| compound | symmetry | theory | result |
|---|---|---|---|
| HgNbS2 | P-6m2 | r2SCAN+rVV10 | net spin moment 0.00 μB per atom |
| AgBiSnS3 | Cmc21 | DFT-r2SCAN | ΔHf -0.32 eV per atom |